Zr₂Co₃Cu (P6₃/mmc) was studied in r2SCAN, where its TMF equals 1090 K, its Weiss constant θ equals 1090 K and its magnon energy bandwidth equals 808 meV. Within r2SCAN+rVV10, K2CeYSe4 (P2/m) is found to have a hole effective mass along [010] of 25 m_0.